formula & space group & functional & result \\
\hline
2H-molybdenum disulphide & - & the study of doping limits (r2SCAN+rVV10, against HSE06's band edges) & E$_C$ − E$_F$ at the n-type doping limit -1.05 eV; E$_F$ − E$_V$ at the p-type doping limit -1.69 eV; lower of the n-type and p-type doping limits -1.69 eV \\
La2(CN2)3 & C2/m & the study of doping limits (r2SCAN+rVV10, against HSE06's band edges) & E$_C$ − E$_F$ at the n-type doping limit -0.11 eV; E$_F$ − E$_V$ at the p-type doping limit 1.54 eV \\
NaCaBN$_2$ & #119 & the study of doping limits (r2SCAN, against HSE06's band edges) & E$_C$ − E$_F$ at the n-type doping limit 0.03 eV; E$_F$ − E$_V$ at the p-type doping limit 1.69 eV; larger of the n-type and p-type doping limits 1.69 eV \\
K2ZnGeTe4 & I-42m & the study of doping limits (r2SCAN, against HSE06's band edges) & E$_C$ − E$_F$ at the n-type doping limit 0.11 eV \\